First-principles data

We ran HSE06 hybrid DFT on Cr replacing Te in alpha-TeO$_2$ (P4$_1$2$_1$2) (remark: less sure for a partly filled d or f shell; the host's gap may be too narrow; this method missed its lab check) and found that its transition level above valence band (-1/-2) is 2.86 eV and its transition level below conduction band (-1/-2) is 1.34 eV.